Computed values

At the TASK level, Zn_In near the a-HfO$_2$/a-In$_2$O$_3$ interface (depth in a-In$_2$O$_3$ = 3.1 Å, relative to interface 1) (remark: one site in one model; a metastable level in HSE06; the glass itself may hold the carrier; includes a wider rearrangement of the stack; the same calculation in HSE06 missed its lab check) shows an E$_t$ − E$_v$ (0/-1), a-In$_2$O$_3$ of 0.58 eV.